First-principles data

Formula & Symmetry & Functional & Result \\
\hline
BaSb2Se2S2 & P-1 & HSE06 & calculated Eg^dir 0.83 eV; calculated energy gap including spin-orbit interaction 0.78 eV \\
CsTlGe2I6 & R3 & HSE06 & calculated bandgap energy 1.37 eV \\
RhZr2N2 & I4/mmm & r²SCAN & volume 12.6 Å³ per atom \\
LiAu₃S₂ & No. 66 & HSE06 & calculated Eg^dir 2.91 eV \\